Crystal & Case & Method & Remark & Log10 of the net rate per site in s⁻¹, ignoring competing reactions (250 °C) & Log10 of the net rate per site in s⁻¹, ignoring competing reactions (400 °C) & Log10 of the net rate per site in s⁻¹, ignoring competing reactions (550 °C) \\
\hline
amorphous Si3N4 surface with 4.3 NH2 nm⁻² and 4.3 NH nm⁻² & reaction N-[C3H7Cl2Si]* + MoCl5 → N-MoCl4* + [C3H7Cl2Si]Cl at a full inhibitor layer of trichloro(propyl)silane (bound by Si(nPr)Cl3 + H* → SiC3H7Cl2* + HCl; 2.6 per nm²), cell footprint 1.16 nm², gas pressure set to 10 Pa & transition-state theory on r2SCAN+rVV10 & not checked against measurements; from a constrained structure, not a true saddle; its edge-sharing tetrahedra may be unusually reactive; one patch of a glass that a learned potential made; the final products' energy is unknown; the slab has a lower form; with estimated vibrations & -31.6 & -25.0 & -20.8 \\